At the r2SCAN+rVV10//rev-vdW-DF2 level, the reaction Cu(P(CH3)3)(Cp)* → Cu(P(CH3)3)* + (Cp)* on Al-terminated θ-CuAl2(001) precovered with 6.0 C2H5 per nm² (1.83 nm² cell) (remark: the same calculation in rev-vdW-DF2 missed its lab check on clean surfaces' barriers; the saddle has no imaginary mode on a rigid slab; the surface itself rearranges; the layer rearranges into a higher form than its reference, and a lower one may exist; the search may have missed a lower arrangement of the layer; getting through the layer probably has a higher barrier) shows an energy of the transition state relative to the gas-phase reactant of 1.05 eV. At the ωB97M-V//ωB97X-D3(BJ) level, the gas-phase dissociation SbH2(OtBu)⁻ → SbH(OtBu) + H⁻ (remark: not checked against measurements) shows a dissociation energy at 0 K of 2.01 eV. According to PBEsol on HSE06 geometries, a defect pair of beryllium replacing boron and hydrogen in an interstitial position (Be_{B}–H_{i}) in c-BN (charge -1, spin 1/2, about C3v symmetry, nucleus: N with 3 B at 1.51 to 1.54 Å and 1 Be at 1.68 Å, 1.84 Å from the atom with the most spin, mean of 3 alike) (remark: this charge is never the stable one) has an isotropic ¹⁴N hyperfine coupling a of 23.9 MHz, an axial ¹⁴N hyperfine coupling b (A∥ = a + 2b) of 3.10 MHz, a quadrupole coupling eQVzz/h of ¹⁴N of -1.72 MHz and a net spin on the atom (in its Voronoi cell) of 0.057 electrons. According to r2SCAN+rVV10, an MFM capacitor at V = 0 (film: Pca21 ZrO2 (001), both electrodes: Al (110)) (8 cation planes thick, fcc Al strained to fit the film, abrupt single-domain model, polarization counted from cubic fluorite, polarized from bottom to top, with one O moved from the film's outermost layer into the electrode at the top interface, one per 80 Å², neutral cell, planes counted from the interface that the polarization points away from) (remark: not checked against measurements; the electrode is strained by up to 6.5%; an electrode reconstructed) has a defect-induced band shift relative to the Fermi level in cation plane 7 of -0.07 eV and a defect-induced band shift relative to the Fermi level in cation plane 8 of -0.03 eV. At the HSE06-D3(BJ)//r2SCAN+rVV10 level, the etch step F2(g) → F (on a further Si) + F (on its neighbour Si), with the surface's Si-Si and Si-Si parted, and Si-Si formed (the first reaction of F2 near the Si-Si back bond of (*Si)2(*SiH)SiH) on Si(100)-(2×1):H with one H on each dimer atom (1.18 nm² cell) (remark: not checked against measurements) shows a reaction energy (from the separated reactants to the product) of -5.71 eV. According to r²SCAN, a Zn atom (bonded to 4 O; 2.98 Å from the defect) at an O vacancy holding one H (charge -1; as H on metal; the missing O was bonded to 2 In and 2 Zn; nearest metals Zn at 1.9 Å, In at 1.9 Å, Zn at 2.4 Å, In at 2.6 Å and Zn at 3.0 Å) in amorphous In-Zn mixed oxide with a molar In-to-Zn ratio of 1:2 (remark: not checked against measurements; a learned potential made the glass; it may ionize in a larger cell; metals trap two of the electrons, and in HSE06 such forms are almost never as stable as charge +1; without the cell's charged background, about 0.2 eV higher per unit of positive charge; with the core hole its sign may differ) has an initial-state Zn 1s binding-energy shift (relative to its element's mean in the defect-free film) of 0.12 eV and an initial-state Zn 1s binding-energy shift (relative to the same atom without the defect) of 0.11 eV. According to PBEsol on HSE06 geometries, a defect pair of aluminum replacing indium and molybdenum replacing indium (Al_{In}–Mo_{In}) in bixbyite In2O3 (charge +1, spin 1, on the In site with 6 O at a mean 2.18 Å and the In site with 6 O at a mean 2.19 Å, about C1 symmetry, nucleus: O with 1 Mo at 2.01 Å, 1 Al at 2.15 Å and 2 In at 2.25 to 2.28 Å, 2.01 Å from the atom with the most spin) (remark: not a gapped ground state in this method) has an isotropic ¹⁷O hyperfine coupling a of -0.76 MHz, an axial ¹⁷O hyperfine coupling b (A∥ = a + 2b) of -3.08 MHz and a net spin on the atom (in its Voronoi cell) of 0.042 electrons. At the PBE0-D3(BJ)//ωB97X-D3(BJ) level, the gas-phase conversion of Mo(CH3O)2Cl3 to Mo(CH3O)3Cl2 via protonolysis by CH3OH with release of HCl (remark: the same calculation in ωB97M-V missed its lab check on transition metals' reaction enthalpies) shows a reaction enthalpy at 298 K of 10.4 kJ/mol. According to HISS, the nitrogen-vacancy–sulfur complex near the interface of Si3N4-capped polar GaN (1.4 Å into the GaN from interface 1, the Ga face, (0001), of GaN against Si3N4) (remark: one site in one model; one charge is only metastable; the same calculation in HSE06 missed its lab check) has a transition level above valence band of GaN (+1/-1) of 4.37 eV. According to B3LYP-D4/C-PCM, the third intermediate in the aqueous cleavage of the Si-O bond of SiF3-OAl(OH)3⁻ (a cluster model of a silicate of Al) by HF2⁻ (3 further explicit waters, etchant at 1 mol/L, associative path; at this point: adduct) (remark: continuum solvation is poor at so high a charge) has a Si-O distance (bond to the leaving group) of 1.880 Å. According to HSE06 ΔSCF on r2SCAN geometries, selenium replacing arsenic (Se_{As}) in AlAs (charge +1, atom: As with 4 Al at 2.44 to 2.47 Å, 4.0 Å from the defect) (remark: such values missed their lab check; one k-point can split like atoms by about 0.3 eV) has a core-level As 3d binding-energy shift (relative to the perfect crystal) of 0.36 eV. At the HSE level, F on C's site next to Si on C's site in 4H-SiC (P63mc) (4H polytype, charge 0, spin 1/2, on the quasi-cubic site of C and the quasi-cubic site of C, about C1 symmetry, nucleus: F with 1 Si at 1.62 Å, part of the defect, 2.19 Å from the atom with the most spin) (remark: in a test radical the isotropic part was over 25% off the all-electron value) shows a principal ¹⁹F hyperfine value (smallest in size) of 494 MHz, a principal ¹⁹F hyperfine value (middle in size) of 498 MHz, a principal ¹⁹F hyperfine value (largest in size) of 645 MHz and a core-polarization part of the isotropic ¹⁹F hyperfine coupling of -22.4 MHz. At the r2SCAN+rVV10//rev-vdW-DF2 level, the reaction AlH(CH3)2* → Al(CH3)2* + H* on Al/Sc-terminated Al3Sc(111) precovered with 2.5 (MeCp) per nm² (2.03 nm² cell) (remark: this method puts whole depositions too far uphill; the surface itself rearranges; the layer rearranges into a higher form than its reference, and a lower one may exist; may include a further rebuilding of the surface) shows a reaction energy (each species adsorbed separately) of -0.21 eV. According to r2SCAN+rVV10 on rescaled rev-vdW-DF2 geometries, inward O diffusion at the δ-Ni2Si(100) surface with Ni termination (axes b < a < c, 1.9 O atoms/nm², from its most stable site up to 2.15 Å deep to that 2.15 to 4.3 Å deep) (remark: not checked against measurements; a whole plane shifted sideways, so it may depend on the slab's size; a lower route may have been missed; not the effective barrier, as the route passes a lower minimum that would trap the atom) has an energy of the saddle point relative to the starting site (without zero-point energy) of 1.62 eV. According to HSE, V_O + N near the interface of a-HfO2 on a-InGaZn4O7 (0.9 Å into the amorphous InGaZn4O7 from interface 2) (remark: one site in one model; shallow levels aren't counted; the defect moves or rebonds away from this site; includes a wider rearrangement of the stack; a more oxidized form may be more stable) has a stable charge with the Fermi level at the VBM of amorphous InGaZn4O7 of 5 e. According to optB88-vdW//rev-vdW-DF2, Br loss from SiBr4* to give SiBr3* and Br* on the Si-terminated (110) facet of Mo3Si already carrying 11.8 Si adatoms per nm² (1.35 nm² cell) (remark: the same calculation in rev-vdW-DF2 missed its lab check on clean surfaces' barriers; the saddle is mainly another motion than the bond's breaking) has an activation barrier from the adsorbed reactant of 0.43 eV and an energy of the transition state relative to the gas-phase reactant of -0.27 eV. According to harmonic transition-state theory on r2SCAN+rVV10//rev-vdW-DF2, the reaction Ru(cymene)(chd)* + O* → Ru(cyclo[C(CH(CH3)2)CHCHC(CH2)CHCH])(chd)* + OH* on Ru(0001) precovered with 7.5 O per nm² (1.59 nm² cell, chd: 1,3-cyclohexadiene, cymene: p-cymene) (remark: the same calculation in rev-vdW-DF2 missed its lab check on clean surfaces' barriers; includes a transfer of charge that depends on the cell, and is probably overstated; may be too fast, as any rise to the separated fragments isn't counted) has a log10 of the forward rate constant in s⁻¹ (200 °C, per site at unit coverages) of -0.8, a log10 of the forward rate constant in s⁻¹ (300 °C, per site at unit coverages) of 1.5 and a log10 of the forward rate constant in s⁻¹ (400 °C, per site at unit coverages) of 3.1. According to TASK on r2SCAN geometries, rutile GeO2 (P42/mnm) doped with Si on 2.08% of the Ge sites (7.5×10²⁰ cm⁻³) (periodic array of neutral dopants, at the undoped r2SCAN lattice, no spin-orbit coupling) (remark: not checked against measurements) has a number of free carriers per dopant in the host's bands of 0.00. At the HSE06-D3(BJ)//r2SCAN+rVV10 level, the reaction Hf* + 4 F* + 4 Hacac(g) → Hf vacancy + Hf(acac)4(g) + 4 HF(g) at a top Hf atom (originally bonded to 6 F; already out on the surface, 6.3 Å from its lattice site) on F-terminated m-HfO2(-111) (18.3 F nm⁻²) (in a rebuilt form of the surface, 1.31 nm² cell) (remark: r2SCAN+rVV10 missed its lab check on which materials etch; the surface has many rebuilt forms, and lower ones may exist; the surface is metastable, as it has a lower form) shows an overall reaction energy per atom removed of 2.52 eV. At the binary-encounter-Bethe (BEB) theory on G0W0 levels//ωB97X-D3(BJ) level, gaseous AlH2Me (name: dihydrido(methyl)aluminium) (remark: not checked against measurements) shows an electron energy at the peak of the ionization cross section of 61 eV. At the ωB97M-V/C-PCM//B3LYP-D4 level, the aqueous cleavage of the Si-H bond of Si-H at a corner of a ten-atom cage cut from silicon and capped with H, as on a (111) face (a cluster model of silicon) by water (helped by H3PO4) (3 further explicit waters, etchant at 1 mol/L, associative path) (remark: this method missed its lab check) shows a Gibbs energy of the reactant complex relative to the separated reactants (25 °C) of 36.3 kJ/mol, a Gibbs energy of the intermediate relative to the separated reactants (adduct, 25 °C) of 161.8 kJ/mol, a Gibbs energy of the second transition state relative to the separated reactants (Si-H breaks and 2 H transfers, 25 °C) of 172.7 kJ/mol and a Gibbs energy of the product complex relative to the separated reactants (25 °C) of -14.9 kJ/mol. At the optB88-vdW on rev-vdW-DF2 geometries level, an ordered monolayer of the alcohol C4H10O (R-OH → RO* + ½ H2, R = butyl) on Ir(111) (clean surface) (5.24 molecules per nm², 1 per cell) (remark: this kind of calculation missed its lab check; such changes were mostly too negative; noisy by about 0.05 eV) shows a change in work function on coating of -1.25 eV. At the HSE06 + transition-state theory with r2SCAN prefactors level, H interstitial defect in a low-density amorphous InGaZnO4 network (5.53 g cm⁻³) (mean over sites) (remark: a learned potential made the glass; not checked against measurements; leaves out hops that are too fast for the theory, which lowers the mean) shows a log10 of the lowest-barrier hop's rate per second (charge +1, the proton moves to another O, at 400 °C) of 7.9. According to HSE06 ΔSCF on r2SCAN geometries, a defect pair of strontium replacing hafnium and hydrogen in an interstitial position (Sr_{Hf}–H_{i}) in monoclinic HfO2 (P2_1/c) (charge -1, atom: Hf with 7 O at 2.08 to 2.18 Å and 1 H at 2.36 Å, 2.4 Å from the defect) (remark: such values missed their lab check, which had only other elements; the frozen core may make Hf's shifts 10 to 20% too large) has a core-level Hf 4f binding-energy shift (relative to the perfect crystal) of 0.01 eV. At the optB88-vdW//rev-vdW-DF2 level, the reaction Ti(N(CH3)2)2Cl2* → Ti(N(CH3)2)Cl2* + N(CH3)2* on Al-terminated Al3Ti(110) precovered with 17.9 Ti per nm² (1.4 nm² cell) (remark: the same calculation in rev-vdW-DF2 missed its lab check on clean surfaces' barriers; the surface itself rearranges; the program warned about an electronic state) shows an energy of the transition state less that on the clean surface, both relative to the gas of -4.04 eV. According to DD-r2SCAN, sulfur replacing oxygen (S_{O}) in α-quartz GeO2 (P3_121) (net spin 0 μB at charge +2 and 1 μB at charge +1, in a metastable form at charge +1) (remark: it has rearranged away from the named sites; the same atoms are lower as another defect; from an extrapolated curve; such barriers missed their lab check, and real ones can be far lower) has a classical capture barrier from the configuration-coordinate curves (electron capture at charge +2) of 0.78 eV. According to RPBE, O diffusion along the bcc W Σ5[001](310) STGB (remark: the same calculation in r2SCAN missed its lab check) has an energy of the substitutional O above the most stable state of O there of 1.39 eV and an energy of the interstitial O above the most stable state of O there of 0.00 eV. At the LAK on r2SCAN geometries level, an O atom (bonded to 2 In and 1 Ga; to 2 In and 2 Ga without the defect; 2.38 Å from the defect) at an O vacancy holding one H (charge +1; as H on metal; the missing O was bonded to 3 Ga; nearest metals Ga at 2.0 Å, Ga at 2.1 Å, Ga at 2.2 Å, In at 3.5 Å and In at 3.7 Å) in amorphous In-Ga mixed oxide with a molar In-to-Ga ratio of 1:5 (remark: such values missed their lab check; a learned potential made the glass) shows a quadrupole coupling C_Q of ¹⁷O of -5.27 MHz. According to rev-vdW-DF2, an ordered monolayer of C6H6O (R-OH → RO* + H*, R = phenyl, H* on a surface anion) on bare rutile SnO2(110) (3.11 molecules per nm², 2 per cell) (remark: sensitive to the slab's thickness) has a mean number of bonds to the surface of 1 per molecule and a mean bond length from the molecule's O to the surface's Sn of 2.10 Å. At the HSE06 + one-dimensional multiphonon theory level, B on Si's site next to Ge on Si's site in alpha-quartz SiO2 (P3221) (net spin 2 μB at charge +1 and 1 μB at charge 0, in a metastable form at charge 0) (remark: the carrier changes its orbital on the way; such values missed their lab check badly, and real capture can be far faster) shows a direct multiphonon capture cross-section at 300 K (hole capture at charge 0) of 5.4e-17 cm², a direct multiphonon capture cross-section at 150 K (hole capture at charge 0) of 2.3e-17 cm², a direct multiphonon capture cross-section at 450 K (hole capture at charge 0) of 9.1e-17 cm², a direct multiphonon capture coefficient at 300 K (hole capture at charge 0) of 3.1e-10 cm³/s and an activation energy of the capture cross-section near 300 K (hole capture at charge 0) of 0.03 eV. According to r²SCAN, an O atom (bonded to 3 In and 1 Ga; 2.96 Å from the defect) at an O vacancy holding one H (charge -1; as H on metal; the missing O was bonded to 1 In, 1 Ga and 1 Zn; nearest metals In at 1.7 Å, Ga at 1.8 Å, Ga at 2.7 Å, Ga at 3.1 Å and In at 3.7 Å) in a-InGaZnO (In:Ga:Zn = 3:2:1) (remark: not checked against measurements; a learned potential made the glass; metals trap two of the electrons, and in HSE06 such forms are almost never as stable as charge +1; includes a lasting rearrangement of the glass; without the cell's charged background, about 0.2 eV higher per unit of positive charge; with the core hole its sign may differ) has an initial-state O 1s binding-energy shift (relative to its element's mean in the defect-free film) of 0.29 eV and an initial-state O 1s binding-energy shift (relative to the same atom without the defect) of -0.25 eV. At the HISS level, interstitial carbon near the interface between nitrided SiO2 and 4H-SiC(11-20) (0.9 Å into the 4H-SiC from interface 2, bonded to 1 O at charge +2, bonded to 1 N + 3 Si at charge -2) (remark: one site in one model; shallow levels aren't counted; includes a wider rearrangement of the stack; its depth differs with its charge) shows a stable charge with the Fermi level at the VBM of 4H-SiC of 2 e and a stable charge with the Fermi level at the CBM of 4H-SiC of -2 e.